Calculated properties

## As$_{2}$In$_{4}$PSb in Cmmm, neutral point defect $\mathrm{P_{i}}$, 32-atom supercell, referenced to the pure elements
PET-OMat-S (machine-learned potential) results
energy of formation: 0.60 eV

## Mo$_{4}$S$_{7}$Se in Pm, neutral point defect $\mathrm{V_{S}}$ (site 5 of 7), 24-atom supercell, referenced to the pure elements
PBE+D3(BJ) results
energy of formation: 3.38 eV

## CoNiSi$_{4}$ in R-3m, neutral point defect $\mathrm{Ni_{Co}}$, 24-atom supercell, referenced to the pure elements
DFT (LDA) results
remark: doubtful: it includes the strain energy of another functional's geometry
energy of formation: 0.45 eV

## NbMo2TaS8 in P-6m2, neutral Ta-on-Mo antisite, 36-atom cell, from the pure elements
DFT (LDA) results
remark: doubtful: it includes the strain energy of another functional's geometry
energy of formation: -0.51 eV

## B3 beryllium selenide, neutral point defect $\mathrm{Se_{i}}$, 54-atom supercell, Se-rich conditions
DFT (PBEsol) results
remark: doubtful
energy of formation: 4.26 eV

## AlIMg$_{2}$N$_{2}$ in I-4m2, neutral point defect $\mathrm{V_{I}}$, 30-atom supercell, referenced to the pure elements
PET-OMat-S (machine-learned potential) results
energy of formation: 1.47 eV

## Al$_{3}$In$_{3}$P$_{2}$Sb$_{4}$ in P3m1, neutral point defect $\mathrm{Al_{In}}$ (site 1 of 3), 36-atom supercell, referenced to the pure elements
DFT (r2SCAN) results
energy of formation: -0.14 eV

## B$_{6}$PtRh$_{5}$ in R32, neutral point defect $\mathrm{B_{i}}$, 24-atom supercell, referenced to the pure elements
PET-MAD-S 1.6 (machine-learned potential) results
energy of formation: 2.70 eV